Simulation summary

| Crystal | Symmetry | System | Method | Remark | Result |
|---|---|---|---|---|---|
| ZrO2 in the polar orthorhombic Pca2_1 structure with Se substituted on 6.25% of the anion sites | - | stress-free, Zr32O60Se4 cell, lowest unconstrained path found for polarization reversal in 32 formula units | HSE06 on r2SCAN+rVV10 geometries | - | computed electronic band gap (at the transition state) 3.24 eV |
| Cl on O's site in amorphous Ga-Zn oxide (Ga:Zn = 1:1) | - | mean over sites | DFT (r2SCAN) | a learned potential made the glass; not checked against measurements; some of its traps are shallow in r2SCAN, and may ionise in a larger cell | trap depth Ec − Et (+1/-1) -0.36 eV |
| wurtzite aluminium nitride | No. 186 | substitutional Si on the Al site complexed with substitutional Ti on the Al site, charge 0, spin 1, about C1 symmetry, nucleus: Al with 4 N at 1.83 to 1.91 Å, 3.14 Å from the atom with the most spin | hybrid DFT (HSE06) | the isotropic part lacks core polarization | smallest-magnitude principal component of A(²⁷Al) 6.29 MHz; intermediate-magnitude principal value of the ²⁷Al hyperfine tensor 6.68 MHz; largest-magnitude principal value of the ²⁷Al hyperfine tensor 8.44 MHz |
| vacancy-compensated Hf-doped Al0.75Sc0.25N in the layered hexagonal phase, kept flat, with 6.25% Hf and 2.08% vacancies per cation site | - | clamped to the wurtzite phase's (0001) plane at -1% biaxial strain, one quasi-random Al32Sc12Hf3N48 cell | DFT (LDA) | the same calculation in HSE06 missed its lab check | computed electronic band gap (counting any defect levels) 1.48 eV |
| gaseous Te(NEt2)(OH)⁺ | - | doublet, cation of: (diethylamido)(hydroxo)tellurium | ωB97X-D3(BJ) | the ion is at best metastable | Te Hirshfeld charge 0.64 e; net Hirshfeld charge on the diethylamide ligand 0.40 e; OH group charge (Hirshfeld) -0.04 e; Hirshfeld atomic spin population of tellurium 0.44; Hirshfeld spin population of the diethylamido group 0.53; unpaired spin population on the hydroxyl ligand from Hirshfeld analysis 0.03 |
| YAG (Y3Al5O12) | Ia-3d | Ca on Y's site | DD-RSH-CAM | a lower state may be missing; a charge may not be stable; the host's gap may be too wide; this method missed its lab check | trap level Et − Ev (0/-1) 2.06 eV; trap depth Ec − Et (0/-1) 6.02 eV |
| amorphous In-Zn oxide (In:Zn = 1:5) | - | H atom (of a hydroxyl; nearest O at 0.974 and 2.19 Å; its O has Zn at 2.01 Å (which has 4 O), Zn at 2.10 Å (5 O), Zn at 2.11 Å (4 O)) at interstitial H (charge -1; as a hydroxyl; nearest metals Zn at 2.4 Å, Zn at 2.4 Å, Zn at 2.6 Å, Zn at 2.8 Å and In at 2.9 Å) | LAK on r2SCAN geometries | such values missed their lab check, which had only other elements; a learned potential made the glass; it may ionize in a larger cell; metals trap two of the electrons, and in HSE06 such forms are almost never as stable as charge +1 | ²H QCC (C_Q) 0.274 MHz; ηQ 0.03 |
| amorphous In-Ga-Zn oxide (In:Ga:Zn = 2:1:2) | - | O atom (neighbours Ga at 1.83 Å (which has 4 O), Zn at 1.97 Å (3 O), In at 2.13 Å (4 O); 2.75 Å from the defect) at an O vacancy (charge 0; the missing O was bonded to 2 In and 1 Zn; nearest metals In at 1.7 Å, In at 1.9 Å, Zn at 2.0 Å, Zn at 2.9 Å and Ga at 3.6 Å) | r2SCAN ΔSCF | not checked against measurements; a learned potential made the glass | XPS chemical shift ΔEb of the O 1s level relative to its mean in the defect-free film -0.21 eV |
| adsorbate-free Pt(111) surface | - | ordered monolayer of the phosphonic acid C18H39O3P (R-PO(OH)2 → RPO3H* + ½ H2, R = octadecyl), 5 molecules per nm², 1 per cell | rev-vdW-DF2 | this kind of calculation missed its lab check; such changes were mostly too negative; includes a rearrangement of the surface | work function shift ΔΦ on coating -2.35 eV |
| Ti interstitial in a-LaAlO3 | - | charge +3, Fermi level at mid-gap, mean over cells' lowest sites | HSE06 on r2SCAN geometries | not checked against measurements; a learned potential made the glass | solution energy (atomic Ti reference) -7.90 eV |
| trimolybdenum silicide | No. 223 | Ca in solid solution, rich limits set by the pure elements or spontaneous vacancies, ignoring other compounds | PBEsol on r2SCAN geometries | the same calculation in r2SCAN missed its lab check | Q (V_Mo mechanism, equilibrium, Mo-rich, from the most stable site) 4.98 eV; Si-rich equilibrium activation enthalpy of diffusion via V_Mo, with its most stable site as the zero of energy 4.49 eV |
| Ge-substituted anatase TiO2 (5 Ge on Ti sites per 8 formula units) | - | one quasi-random cell, stress-free, space group P2, the ideal anatase cell's axes a ≤ b | r2SCAN+rVV10 | this method missed its lab check | fractional soft-mode contribution to ε_ion along a 0.28; fraction of the b-axis ionic permittivity due to the soft mode 0.28 |
| fluorinated monoclinic HfO2(-111), with 18.3 F per nm², after adding 6.1 HF per nm² | - | one impact of a neutral 50 eV Ar atom, incident along the normal, on a line that passes 1.12 Å from H 2.2 Å below the top and 0.58 Å from O 2.9 Å below the top, slab at 0 K, depths below the host's highest atom, negative above it | r2SCAN molecular dynamics | one trajectory, not a mean | depth coordinate of the projectile at time 269.9 fs -0.36 angstrom |
| (Al, Nb) co-doped Ruddlesden-Popper Sr5Ti4O13 (1 Al and 1 Nb on Ti sites per 2 formula units) | - | lowest arrangement found, stress-free, space group C2, the ideal Ruddlesden-Popper cell's axes a ≤ b | DFT (LDA) | the same calculation in PBEsol on the r2SCAN+rVV10 structure missed its lab check | clamped-ion permittivity ε∞,a 5.51; ion-clamped dielectric constant along b 5.51; ε∞ along c 5.29 |
| amorphous Nb2O5 | - | reaction Nb-O + HBr → Nb-Br + H-O of one molecule with one Nb-O bond, at one 3.39 Å bond picked for a low transition state, with the attacked Nb bonded to 5 O, and the leaving O to 2 Nb at angles of 113° and 134° to the bond | r2SCAN+rVV10 | this method missed its lab check on reaction energies; a learned potential made the glass; other bonds change too; the search is unsure in glasses with a metal; the molecule falls apart with no barrier; the attacked bond doesn't fully break; counted from a lower form of the glass | reaction energy relative to the gas-phase molecule and the pristine glass (negative = exothermic) -1.00 eV |
| β-gallium sesquioxide | - | substitutional Li on the Ga site complexed with substitutional Zn on the Ga site, charge 0, spin 1/2, on the Ga site with 4 O at a mean 1.84 Å and the Ga site with 4 O at a mean 1.84 Å, about C1 symmetry, nucleus: Ga with 6 O at 1.96 to 2.09 Å, 3.28 Å from the atom with the most spin | r2SCAN on HSE06 geometries | - | integrated spin magnetization in the atom's Voronoi volume -0.002 electrons |
| H2* → 2 H* step over Rh(211) with ethylcyclopentadienyl (EtCp) preadsorbed at 2.2 ligands/nm² | - | 1.78 nm² cell | RPBE//rev-vdW-DF2 | not checked against measurements; it may split as it lands; the search may have missed a lower arrangement of the layer | reaction energy for separately adsorbed reactants and products -0.71 eV |
| SiCl2F2/HfSi(210) (Si termination, lattice parameters b < c < a) | - | - | rev-vdW-DF2 | this method missed its lab check | adsorption energy (negative values indicate binding) -0.55 eV; formation energy ΔEf with respect to gaseous HF, SiH4, HCl and H2 -4.68 eV |
| N vacancy close to the GaN(1-100)/Si3N4 interface | - | 3.4 Å into the GaN from interface 2, at a site bonded to 4 Ga | DFT (r2SCAN) | one site in one model; the same calculation in HSE06 missed its lab check | (+1/0) charge transition level above the VBM of GaN 2.19 eV |
| B on Si's site with added H near the interface of pseudomorphic Si0.75Ge0.25 on Si(001) | - | 0.7 Å into the Si from interface 1 | hybrid DFT (HSE06) | one site in one model; the passivant doesn't stay bonded at the defect; not checked against measurements | binding energy of H relative to a free H atom (positive if bound), charge state -1 before and after binding 0.34 eV |
| amorphous indium-gallium oxide (1:2 In:Ga) | - | Ga atom (bonded to 5 O; 3.76 Å from the defect) at an O vacancy holding one H (charge +1; as H on metal; the missing O was bonded to 3 In and 1 Ga; nearest metals Ga at 1.9 Å, In at 2.1 Å, In at 2.3 Å, In at 2.7 Å and In at 3.6 Å) | DFT (r2SCAN) | not checked against measurements; a learned potential made the glass; without the cell's charged background, about 0.2 eV higher per unit of positive charge; with the core hole its sign may differ | initial-state Ga 1s binding energy relative to the average for gallium in the defect-free film 0.27 eV; ΔEB(Ga 1s, initial state) with respect to the same site in the defect-free cell 0.16 eV |
| bare Ag(111) | - | ordered monolayer of the phosphonic acid C11H25O3P (R-PO(OH)2 → RPO3H* + ½ H2, R = undecyl), 4.63 molecules per nm², 1 per cell | rev-vdW-DF2 | not checked against measurements | SAM formation energy per molecule vs the unfunctionalized surface and gas-phase precursor (negative if exothermic) -1.88 eV; area-normalized reaction energy with respect to the uncoated substrate and the vapor (negative values favorable) -8.7 eV/nm²; Φ_bare 4.77 eV |
| reaction Ru(hfac)2(CO)2* → Ru(hfac)2(CO)* + CO* on Ru(0001) precovered with 13.2 Al per nm² | - | 1.59 nm² cell, hfac: hexafluoroacetylacetonate | r2SCAN+rVV10//rev-vdW-DF2 | the same calculation in rev-vdW-DF2 missed its lab check on clean surfaces' barriers; the surface itself rearranges; the search may have missed a lower arrangement of the layer | transition-state level on the energy profile, with the gas-phase reactant as zero -3.09 eV |
| reaction of Sc(CH3O)Cl2 with CH3OH to form Sc(CH3O)2Cl and HCl in the gas phase | - | - | PW6B95-D3(BJ)//ωB97X-D3(BJ) | the same calculation in ωB97M-V missed its lab check on transition metals' reaction enthalpies | heat of reaction ΔH at 298 K 29.2 kJ mol⁻¹ |